Computed values

We ran PET-OMat-S (machine-learned potential) on orthorhombic Ag2Cu3Rh4 (Imm2) and found that its formation energy is 0.2 eV per atom.

When rhombohedral Co4Pd (R-3m) is calculated with PBEsol, the formation energy is 0.1 eV per atom.

When cubic AgIr7 (Fm-3m) is calculated with BEEF-vdW, the volume is 15 Å³ per atom.

We ran r²SCAN on tetragonal Co2HfIn2Ir2Zr (P-4m2) and found that its density of states within about 0.2 eV of the Fermi level is 0.321 states/eV per atom, its spin polarisation near the Fermi level is 74.58 %, its shear modulus (Hill average) is 75.74 GPa, its Young's modulus (Hill average) is 198.7 GPa, its elastic constant C11 is 293.8 GPa and its elastic constant C12 is 91.98 GPa.

We ran LDA on purple plague (Al2Au) (-2% [110] uniaxial strain) and found that its density of states within about 0.2 eV of the Fermi level is 0.292 states/eV per atom and its mean Fermi velocity is 11.17 10⁵ m/s.

When La2PtCuAl4 (Amm2) is calculated with r²SCAN, the density of states within about 0.2 eV of the Fermi level is 0.355 states/eV per atom, the shear modulus (Hill average) is 44.51 GPa, the Young's modulus (Hill average) is 113.2 GPa, the Poisson's ratio (Hill average) is 0.272, the longitudinal speed of sound in a polycrystal is 4.720 km/s and the transverse speed of sound in a polycrystal is 2.642 km/s.

When tetragonal Al2Co (I4/mmm) (same cell size and shape as RuAl2) is calculated with SCAN, the net magnetic moment is 0.3 μB per atom.

We ran TPSS on He (Fm-3m) and found that its mean electron effective mass is 1.19 electron masses.

We ran PET-OMat-S (machine-learned potential) on rhombohedral AlGa4NP4 (R3m) (under biaxial strain of -4.5% in the (0001) plane) and found that its volume is 17 Å³ per atom.

We ran HSE06+BSE on monoclinic O6SrTa2 (C2/m) (under biaxial strain of +1.5% in the (100) plane) and found that its binding energy of the lowest direct exciton is 1.113 eV, its energy of the lowest bright exciton is 5.039 eV and its refractive index at 589 nm with excitons is 2.021.

We ran r²SCAN on tetragonal IrTi (P4/mmm) (-0.8% [110] uniaxial strain) and found that its density of states within about 0.2 eV of the Fermi level is 0.878 states/eV per atom, its mean Fermi velocity is 4.530 10⁵ m/s, its energy relative to the unstrained cell is 0.498 meV/atom and its uniaxial stress, positive in tension is -1.496 GPa.

We ran SevenNet-0 (machine-learned potential) on LiCuN (Pmn21) (remark: doubtful: it relaxed to a cell whose proportions differ from the given one's by over 8%) and found that its lowest optical phonon at the zone centre (negative if imaginary) is 99.06 cm⁻¹.

We ran MEAM (force field) on tetragonal CoFe6Mn (P4/mmm) and found that its lowest optical phonon at the zone centre (negative if imaginary) is 88.75 cm⁻¹.

When ZnHfO3 (R3c) is calculated with vdW-DF, the elastic constant C33 is 239.9 GPa, the elastic constant C44 is 77.99 GPa, the Poisson's ratio (Hill average) is 0.295, the longitudinal speed of sound in a polycrystal is 5.842 km/s, the transverse speed of sound in a polycrystal is 3.149 km/s and the elastic Debye temperature is 454.2 K.

When tetragonal CCa4Mn4N3P4 (I4mm) is calculated with HSE06, the density of states within about 0.4 eV of the Fermi level is 0.238 states/eV per atom, the spin polarisation near the Fermi level is -19.78 % and the largest spin moment on one atom is 2.609 μB.

We ran r²SCAN on monoclinic AlCo4Cu3 (Cm) and found that its density of states within about 0.2 eV of the Fermi level is 0.648 states/eV per atom, its spin polarisation near the Fermi level is -52.94 % and its largest spin moment on one atom is 1.803 μB.